Calculated properties

When Ba2Y2O5 [C2/m] is calculated with r²SCAN, the square root of the a-axis mean-square displacement of Ba at 298 K is 0.081 angstrom, the rms displacement of Ba along the b axis at 298 K is 0.084 angstrom, the u_rms of Ba along c at 298 K is 0.089 angstrom, the square root of the a-axis mean-square displacement of Y at 298 K is 0.072 angstrom, the rms displacement of Y along the b axis at 298 K is 0.067 angstrom and the u_rms of Y along c at 298 K is 0.074 angstrom.
We ran r²SCAN on Ni3In2S2 [R-3m] and found that its median phonon energy weighted by contribution to the resistivity at 77 K is 13 meV.
We ran r²SCAN on VRh [Cmmm] and found that its percentage change in lattice constant a for a volume change of 1% is 0.32, its axial strain εb (%) at a volume strain of 1% is 0.32 and its percent change in lattice parameter c per 1% change in volume is 0.35.
When MgPt3O6 [Cmmm] is calculated with HSE06 + spin-orbit coupling, the undoped a-axis Seebeck coefficient at 600 K is -1182 uV/K, the undoped a-axis Seebeck coefficient at 900 K is -870 uV/K, the intrinsic b-axis thermopower at 600 K is -1164 uV/K, the intrinsic b-axis thermopower at 900 K is -842 uV/K, the intrinsic Seebeck coefficient along the c axis at 600 K is 839 uV/K and the intrinsic Seebeck coefficient along the c axis at 900 K is 571 uV/K.
When SrNb₂O₄ [Pbcm, No. 57] is calculated with r²SCAN, the square root of the a-axis mean-square displacement of Sr at 298 K is 0.077 angstrom, the rms displacement of Sr along the b axis at 298 K is 0.062 angstrom, the u_rms of Sr along c at 298 K is 0.083 angstrom, the square root of the a-axis mean-square displacement of Nb at 298 K is 0.045 angstrom, the rms displacement of Nb along the b axis at 298 K is 0.055 angstrom and the u_rms of Nb along c at 298 K is 0.047 angstrom.
When Sr₃La(CN₂)₂F₅ [Cm, No. 8] is calculated with r²SCAN, the average self-force constant of Sr is 121 N/m, the average self-force constant of La is 196 N/m, the average self-force constant of C is 865 N/m, the average self-force constant of N is 479 N/m and the average self-force constant of F is 82 N/m.
When electrons in AgH3C5O3S [P-1] is calculated with HSE06 + spin-orbit coupling (remark: The electrons are so heavy that they may hop rather than move in bands, which the calculation assumes), the Seebeck coefficient at 600 K and a carrier concentration of 1e+18 cm⁻³ is -726 uV/K, the Seebeck coefficient at 600 K and a carrier concentration of 1e+19 cm⁻³ is -527 uV/K, the Seebeck coefficient at 600 K and a carrier concentration of 1e+20 cm⁻³ is -328 uV/K and the Seebeck coefficient at 600 K and a carrier concentration of 1e+21 cm⁻³ is -122 uV/K.
When Ag2InGaO4 [P-3m1] is calculated with r²SCAN, the closest Ga–O contact distance is 2.04 angstrom, the closest Ag–O contact distance is 2.09 angstrom and the closest In–O contact distance is 2.14 angstrom.
When KZnAs [P-6m2] is calculated with r²SCAN and r²SCAN+rVV10, the n (E ⊥ c) is 3.215 and the index of refraction for c-polarized light is 2.015.
When InGa₄Sb₅ [R3m, No. 160] (600 K) is calculated with r²SCAN+rVV10, the phonon frequency below which 50% of the heat is carried for a grain size of 100 nm is 54 cm^-1 and the phonon frequency below which 90% of the heat is carried for a grain size of 100 nm is 113 cm^-1.
When holes in BaZn(BO3)F [P-6] is calculated with r²SCAN + spin-orbit coupling, the Seebeck coefficient at 300 K and a carrier concentration of 1e+18 cm⁻³ is 683 uV/K, the Seebeck coefficient at 300 K and a carrier concentration of 1e+19 cm⁻³ is 486 uV/K, the Seebeck coefficient at 300 K and a carrier concentration of 1e+20 cm⁻³ is 296 uV/K and the Seebeck coefficient at 300 K and a carrier concentration of 1e+21 cm⁻³ is 147 uV/K.
We ran r²SCAN on InIrO₄ [P2₁/c, No. 14] and found that its vibrational Helmholtz energy A_vib at 50 K is 70 meV per atom, its vibrational Helmholtz energy A_vib at 100 K is 69 meV per atom, its vibrational Helmholtz energy A_vib at 200 K is 60 meV per atom, its vibrational Helmholtz energy A_vib at 298 K is 44 meV per atom, its vibrational Helmholtz energy A_vib at 600 K is -39 meV per atom and its vibrational Helmholtz energy A_vib at 1000 K is -205 meV per atom.
When In₃O₂F₅ [Pnma, No. 62] (600 K) is calculated with r²SCAN, the lattice thermal conductivity (kL) is 1.9 W/m·K, the monoisotopic lattice thermal conductivity is 1.9 W/m·K, the lattice contribution to the thermal conductivity with 100 nm grains is 1.8 W/m·K, the lattice component of thermal diffusivity is 0.57 mm²/s, the CV per unit volume is 3.37 MJ/(m³ K) and the Cv-weighted anharmonic phonon linewidth as % of frequency is 7.5.
When holes in Bi2MgSnO6 [R3] is calculated with HSE06 + spin-orbit coupling, the maximum power factor divided by relaxation time at 300 K is 17 ×10¹⁰ W/(m K² s), the maximum power factor divided by relaxation time at 600 K is 33 ×10¹⁰ W/(m K² s) and the maximum power factor divided by relaxation time at 900 K is 36 ×10¹⁰ W/(m K² s).
We ran r²SCAN on the B 1s level in β-SiB₃ (reference: ZrB2, in space group 191) and found that its EB measured from E_VBM is 186.60 eV, its binding energy shift ΔEB is -1.30 eV, its initial-state CLS is -1.74 eV and its final-state contribution to the core-level shift is 0.44 eV.
When Hf₃SnO₈ [P2, No. 3] (300 K) is calculated with r²SCAN, the κL along a is 13 W/m·K, the b-direction phonon thermal conductivity kph is 8.5 W/m·K and the κ_lat (c axis) is 13 W/m·K.